Computed values

vanadium hafnium tantalum carbide (V2HfTa2C5) (R3m, No. 160), B at the C position (next to 3 Hf and 3 Ta), substituted fraction x = 1/20
functional: OFR2
near-Fermi-level density of states (DOS, window half-width ≈ 0.4 eV): 0.358 states/eV per atom

TiNbCN (P-6m2, No. 187), neutral vacancy on the Nb sublattice (next to 4 C and 1 N), 36 atoms per supercell
functional: vdW-DF-C09
near-Fermi-level density of states (DOS, window half-width ≈ 0.4 eV): 0.390 states/eV per atom

D03-ordered Fe3Al, Hf at the Al position, substituted fraction x = 1/8
functional: WC
near-Fermi-level density of states (DOS, window half-width ≈ 0.4 eV): 0.989 states/eV per atom
near-EF spin polarization: -33.66 %
total spin magnetic moment of the cell: 47.43 μB
largest atomic spin magnetic moment: 2.382 μB

In2SbTe (P4/mmm), neutral In vacancy (next to 4 Sb and 2 Te), 32-atom cell
functional: BEEF-vdW
near-Fermi-level density of states (DOS, window half-width ≈ 0.4 eV): 0.401 states/eV per atom

hafnium germanide (Hf3Ge2) (P4/mbm, No. 127)
functional: DFT-r2SCAN
near-Fermi-level density of states (DOS, window half-width ≈ 0.4 eV): 0.600 states/eV per atom

Mg-Rh-Al compound MgRh4Al3 (P4/mmm, No. 123), neutral vacancy on the Mg sublattice, 32 atoms per supercell
functional: DFT-PBEsol
near-Fermi-level density of states (DOS, window half-width ≈ 0.4 eV): 0.272 states/eV per atom

Ag-Al compound Ag5Al (Cmmm, No. 65), neutral vacancy on the Ag sublattice (site 3 of 3), 36 atoms per supercell
functional: r2SCAN+rVV10
near-Fermi-level density of states (DOS, window half-width ≈ 0.4 eV): 0.292 states/eV per atom

Sc-Pt-Au-In compound Sc3PtAu2In3 (P31m, No. 157)
functional: mTASK
near-Fermi-level density of states (DOS, window half-width ≈ 0.4 eV): 0.333 states/eV per atom

manganese platinum phosphide (MnPt5P) (P4/mmm, No. 123), Ag at the Pt position (11-fold site), substituted fraction x = 1/20
functional: DFT-r2SCAN
near-Fermi-level density of states (DOS, window half-width ≈ 0.4 eV): 0.357 states/eV per atom
near-EF spin polarization: 22.50 %
largest atomic spin magnetic moment: 4.304 μB

Ca2Au3InGa4 (P-4m2)
functional: r2SCAN+D3(BJ)-ATM
near-Fermi-level density of states (DOS, window half-width ≈ 0.4 eV): 0.394 states/eV per atom

BaSr2CaMg4Co4Ga8 (I4/mmm, No. 139)
functional: DFT-PBEsol
near-Fermi-level density of states (DOS, window half-width ≈ 0.4 eV): 0.559 states/eV per atom
highest Gamma-point phonon wavenumber of the calculated cell: 399.0 cm⁻¹
energy of mixing ΔE_mix (reference states: BaSrMg2Co2Ga4 and SrCaMg2Co2Ga4, both in space group P4/mmm): -7.609 meV per atom

NiAs-type IrSn (P63/mmc), Sb substituting for Ir, 5.56% Sb
functional: DFT-r2SCAN
near-Fermi-level density of states (DOS, window half-width ≈ 0.4 eV): 0.413 states/eV per atom

MoSi2-type Ti2Pd (I4/mmm), Bi substituting for Ti, 25% Bi
functional: DFT-HSE06
near-Fermi-level density of states (DOS, window half-width ≈ 0.4 eV): 0.569 states/eV per atom

B2 TiCo, Si at the Co position, substituted fraction x = 1/16
functional: r2SCAN+rVV10
near-Fermi-level density of states (DOS, window half-width ≈ 0.4 eV): 0.675 states/eV per atom
near-EF spin polarization: 64.49 %
total spin magnetic moment of the cell: 15.07 μB
largest atomic spin magnetic moment: 1.487 μB

Ti6GaSn2 (P31m), neutral Sn interstitial, 27-atom cell
functional: DFT (LDA)
near-Fermi-level density of states (DOS, window half-width ≈ 0.4 eV): 0.966 states/eV per atom

strontium palladium silicide (Sr3Pd3Si) (P-1, No. 2), neutral vacancy on the Si sublattice, 28 atoms per supercell
functional: DFT-PBEsol
remark: doubtful: the average over energy may be far from the value at the Fermi level itself, and can even change the other way
near-Fermi-level density of states (DOS, window half-width ≈ 0.4 eV): 0.473 states/eV per atom